Within TASK, a Ga-site vacancy close to the Al2O3/In0.5Ga0.5As(110) interface (site 1.0 Å inside In0.5Ga0.5As from interface 1, where the upper (110) face of In0.5Ga0.5As meets Al2O3, with 3 As and 1 O nearest neighbours) (remark: one site in one model; the defect moves or rebonds away from this site; includes a wider rearrangement of the stack; not converged with the cell's size; the same calculation in HSE06 missed its lab check) is found to have an energy of the +1/-1 transition level relative to the valence-band edge of In0.5Ga0.5As of 0.05 eV.
The band of the Si-C stretch of CH2 bonded to C and Si (one mode per cell) at the reacting site after the step O-H* + Si(nPr)Cl3 → O-Si(nPr)Cl2* + HCl on OH-covered monoclinic HfO2(-111) (2.3 terminal OH nm⁻², 2.3 bridging OH nm⁻²) (in-plane cell area of 1.3 nm²) was studied in DFT (PBEsol) (remark: not checked against measurements; the product may have lower forms), where its IR intensity per cell with the field normal to the surface equals 20 km/mol.
the reaction Rh(acac)(cod)* → Rh(cod)* + acac* on Rh(211) precovered with 1.1 acac per nm² (1.78 nm² cell, acac: acetylacetonate, cod: 1,5-cyclooctadiene) was studied in optB88-vdW//rev-vdW-DF2 (remark: the same calculation in rev-vdW-DF2 missed its lab check on clean surfaces' barriers; the barrier may be far too high, as the path may not begin at the reactant's lowest pose), where its barrier height from the adsorbed reactant to the transition state equals 1.50 eV and its E_TS relative to the gas-phase reactant equals -2.06 eV.
Within HSE06 on r2SCAN geometries, an O atom (bonded to 4 In; 3.70 Å from the defect) at an O vacancy holding one H (charge +1; as H on metal; the missing O was bonded to 3 In and 1 Zn; nearest metals In at 2.3 Å, In at 2.4 Å, In at 2.4 Å, Zn at 2.7 Å and In at 2.9 Å) in amorphous In-Zn oxide (In:Zn = 2:1) (remark: such values missed their lab check; a learned potential made the glass; the structure isn't a minimum in HSE06; includes a lasting rearrangement of the glass) is found to have a ¹⁷O quadrupole coupling constant (C_Q) of 2.01 MHz.
An In atom (bonded to 6 O; 3.21 Å from the defect) at interstitial H (charge -1; as a hydroxyl; nearest metals Ga at 2.5 Å, In at 2.7 Å, In at 2.8 Å, In at 3.2 Å and Ga at 3.2 Å) in amorphous In-Ga-Zn oxide (In:Ga:Zn = 1:4:1) was studied in DFT (r2SCAN) (remark: not checked against measurements; a learned potential made the glass; metals trap two of the electrons, and in HSE06 such forms are almost never as stable as charge +1; without the cell's charged background, about 0.2 eV higher per unit of positive charge; with the core hole its sign may differ), where its initial-state indium 1s core-electron binding energy minus its mean value in the film without defects equals 0.12 eV and its initial-state contribution to the In 1s binding energy shift, referenced to the same atom with no defect present equals 0.11 eV.
Within PBEsol + non-self-consistent spin-orbit coupling on rescaled r2SCAN geometries, a freestanding (0001) thin film (t = 2.94 nm) of NTa2 (P-3m1) (18 atomic layers thick, terminated on each side by Ta 1.26 Å above the next N plane before relaxation, current in the [1-100] direction at 300 K) (remark: not checked against measurements) is found to have a ballistic conductance per unit width at E − E_F = -0.2 eV of 22.1 G₀/nm, a ballistic conductance per unit width at E − E_F = -0.1 eV of 19.8 G₀/nm, a ballistic conductance per unit width at E − E_F = +0.1 eV of 20.4 G₀/nm and a ballistic conductance per unit width at E − E_F = +0.2 eV of 20.9 G₀/nm.
Within optB88-vdW//rev-vdW-DF2, the reaction H2O2* + O* → OOH* + OH* on Mo(110) precovered with 10.7 O per nm² (in-plane cell area 1.12 nm²) (remark: the same calculation in rev-vdW-DF2 missed its lab check on clean surfaces' barriers; an adsorbed state may be short-lived; the layer has a lower arrangement that the search missed; the layer rearranges into a higher form than its reference, and a lower one may exist; only an estimate, as no saddle converged) is found to have an activation energy relative to the separately adsorbed reactants of 0.54 eV.
The band of the O-H stretch of hydrogen-bonded OH bonded to Si (the higher in wavenumber of 2 such; one mode per cell) at the reacting site before the step O-H* + SiMe3(NMe2) → O-SiMe3* + HNMe2 on (0001) surface of α-quartz SiO2 bearing 9.7 geminal silanols per nm² (in-plane cell area of 1.4 nm²) was studied in rev-vdW-DF2 (remark: such values missed their lab check in r2SCAN+rVV10), where its ω_harm equals 3411 1/cm.
Within hybrid DFT (HSE06), Y/Mo co-doped tetragonal HfO2 (P42/nmc) with 6.25% Y and 3.12% Mo on the cation sites (zero external stress, random alloy modelled by one Hf29Y2MoO64 SQS) (remark: the same calculation in r2SCAN+rVV10 missed its lab check; the tetragonal cell is distorted, and is tetragonal only on average; the cell is held, and may deform if free; functionals disagree widely) is found to have a tr(ε^S)/3 (static, relative) of 39.7, a lowest eigenvalue of the clamped static dielectric tensor of 20.6, an intermediate principal static dielectric constant (strain-clamped) of 43.7 and a maximum principal static dielectric constant, strain-clamped of 54.8.
the reaction Co(EtCp)2* → Co(EtCp)* + (EtCp)* on Si-terminated CoSi2(111) precovered with 4.7 I per nm² (in-plane cell area 1.49 nm²) was studied in optB88-vdW//rev-vdW-DF2 (remark: the same calculation in rev-vdW-DF2 missed its lab check on clean surfaces' barriers; includes a transfer of charge that depends on the cell, and is probably overstated; DFT didn't follow the whole path), where its barrier height from the adsorbed reactant to the transition state equals 2.43 eV.
Within RPBE//r2SCAN+rVV10, the removal of one surface atom as LaF3(g) on hexagonal La2O3(0001), originally bare, after O-to-F substitution of 7.5 O per nm² at 2 F per replaced O (surface area of 1.20 nm² per cell) (remark: not checked against measurements; a rebuilt layer, which a real surface needn't reach; an upper bound) is found to have an energy required for removal at the least strongly held site found, any ligands being taken from the surface of 5.49 eV.
Within DFT (PBEsol), the band of the antisymmetric deformation of CH3 bonded to C (2 modes per cell) at the reacting site after the step EtSH → SEt* + H* (EtSH dissociates at a bond to H) on uncovered (0001) face of ruthenium (in-plane cell area of 1.0 nm²) (remark: not checked against measurements; the product may have lower forms) is found to have an IR intensity per cell with the field normal to the surface of 4.6 km/mol.
Within RPBE//rev-vdW-DF2, a SiH3 surface species on the silicon termination of C54-TiSi2(111) with C6H6 preadsorbed at an areal density of 1.7 nm⁻² (in-plane cell area 1.82 nm²) (remark: the same calculation in rev-vdW-DF2 missed its lab check on clean surfaces; the clean surface's cell may differ in width) is found to have a coverage-induced change in adsorption energy from the clean surface (positive if weaker) of 0.03 eV.
NH3 adsorbed on Al/Co-terminated CoAl(110) precovered with 3.3 I per nm² (0.91 nm² cell) was studied in RPBE//rev-vdW-DF2 (remark: the same calculation in rev-vdW-DF2 missed its lab check on clean surfaces), where its adsorption energy E_ads (negative = bound) equals -0.54 eV and its coverage-induced change in adsorption energy from the clean surface (positive if weaker) equals -0.04 eV.
The band of the symmetric Ru-C stretch of CH bonded to two C and Ru (one mode per cell) at the reacting site after the step RuCp2 → C10H9Ru* + H* (RuCp2 dissociates at a C-H bond of a ring) on Ir(111) with fcc-site O at one-quarter-monolayer coverage in a (2×2) arrangement (in-plane cell area of 1.0 nm²) was studied in rev-vdW-DF2 (remark: such values missed their lab check in r2SCAN+rVV10; the product may have lower forms), where its ω_harm equals 320 1/cm.
Within LAK on r2SCAN geometries, a Zn atom (bonded to 3 O; to 4 O without the defect; 2.55 Å from the defect) at an O vacancy (charge +2; the missing O was bonded to 4 Zn; nearest metals Zn at 2.1 Å, Zn at 2.6 Å, Zn at 2.7 Å, Zn at 2.8 Å and Zn at 3.4 Å) in non-crystalline Ga-Zn oxide of metal composition Ga:Zn = 1:5 (remark: such values missed their lab check; a learned potential made the glass) is found to have a C_Q(⁶⁷Zn) of 48.9 MHz.
La at the Ca position paired with a H interstitial defect in CaF2 (Fm-3m) (charge 0, C4v symmetry, local vibrational mode: the highest of 2, mainly a stretch of La-H) was studied in DFT (r2SCAN), where its harmonic vibrational wavenumber equals 1102 1/cm and its harmonic frequency with the defect's H replaced by D equals 790 1/cm.
Within r2SCAN+rVV10, the ligand transfer F* + GeCl4 → Cl* + GeFCl3, which hands Cl to a top Sc atom (originally bonded to 5 F) on ScF3(100) at its fivefold site (surface area of 1.62 nm² per cell) (remark: not checked against measurements) is found to have a binding energy of the reactant on the surface before reaction (negative if bound) of -0.85 eV, a net reaction energy including product desorption, relative to the separated reactants of 0.12 eV, a reaction energy before product desorption, relative to the separated reactants of -0.52 eV and an energy to desorb the gaseous product of 0.64 eV.
Within RPBE, an O vacancy near the SiO2/polar-GaN interfaces (1.1 Å into the amorphous SiO2 from interface 2, the N face, (000-1), of GaN against SiO2, total charge 0, reaction: Si-Si + HF → Si-F + H-Si) (remark: one path at one site in one model; not checked against measurements) is found to have an initial-state energy relative to the isolated neutral site and gas-phase HF of -0.12 eV and an energy of the reaction-path end point relative to the neutral site and HF at infinite separation of 0.38 eV.
A Si vacancy (charge -2; spin moment 2 μB; 5.3 Å into the 4H-SiC from the interface; nearest its centre are C at 2.0 Å, C at 2.1 Å and C at 2.1 Å) in a stack of SiO2 on 4H-SiC(11-20) was studied in PBEsol on HSE06 geometries (remark: atoms' shifts narrowly missed their lab check; one small model of the interface), where its initial-state shift in the 1s binding energy of one carbon atom caused by the defect centered 2.0 Å away equals -1.71 eV, its change in C 1s binding energy on introducing the defect (initial-state model, single atom, lower in value of 2 kinds of site 2.1 Å from the defect centre) equals -2.05 eV, its mean initial-state C 1s core-electron binding energy shift (ΔCEBE) induced by the defect on 2 atoms lying 2.1 Å from its centre, the higher in value of 2 classes at that radius equals -0.82 eV, its initial-state Si 2p CLS due to the defect, average of 2 atoms at r = 3.0 Å from the defect center, the 3rd highest of 3 sets at that distance equals -1.06 eV, its initial-state Si 2p core-level binding-energy shift from the defect, 2-atom mean at 3.0 Å from the defect's centre, sort ranked 2nd highest in value of 3 there equals -0.98 eV and its initial-state Si 2p core-level shift (CLS) in binding energy due to the defect for a single atom at 3.0 Å from its centre (highest in value of 3 inequivalent sites there) equals -0.87 eV.
Within r2SCAN+rVV10, the reaction Zn(C2H5)2(g) → ZnC2H5* + C2H5* (dissociative adsorption; ZnC2H5 goes to the N rest atom and C2H5 to the Ga adatom) at an adatom and the nearest rest atom (bare Ga and bare N) on clean GaN(000-1)-2×2 with Ga adatoms (1.05 nm² cell) (remark: this method missed its lab check on barriers; no saddle was found) is found to have an activation barrier from the start of the path of 0.00 eV.
Al on Zn's site next to Li on Zn's site in wurtzite ZnO (P63mc) (charge 0, Cs symmetry, local vibrational mode: the 6th highest of 10, in a phonon gap) was studied in DFT (r2SCAN) (remark: its lab check passed, but had no case like this), where its Δω_harm (⁷Li → ⁶Li at the defect) equals 3.1 1/cm and its ¹⁶O → ¹⁸O isotope shift of the harmonic frequency for an O atom 1.94 Å from the defect Li atom equals -3.6 1/cm.
Ga at the Ge position in argutite (GeO2) (charge 0, spin 1/2, about Cs symmetry, nucleus: O with 2 Ge at 1.84 to 1.86 Å and 1 Ga at 1.95 Å, 2.75 Å from the atom with the most spin, mean of 2 alike) was studied in r2SCAN on HSE06 geometries, where its ¹⁷O quadrupole coupling constant equals 6.74 MHz and its atomic spin population (Voronoi partitioning) equals 0.030 electrons.
A Si atom (bonded to 1 N at 1.85 Å and 3 Si at 2.33 to 2.45 Å; bonded to the added N; 2.4 Å into the Si from the interface) at a Si dangling bond (backed by three Si) with N in place of the Si (charge 0; 1.8 Å into the Si from the interface) in a stack of nitrided Si(001)/SiO2 stack was studied in HSE06 ΔSCF (remark: atoms' shifts narrowly missed their lab check; one small model of the interface; the frozen core made Si's shifts 12% too large in test molecules), where its defect-induced shift in the Si 2p binding energy of the same atom equals 1.02 eV.